Calculated properties

PET-MAD-S 1.6 (machine-learned potential) gives Y3RuPb3Ge2 (yttrium ruthenium lead germanide) (space group P-62m) (remark: without LO-TO splitting) a top optical phonon of 191 cm-1.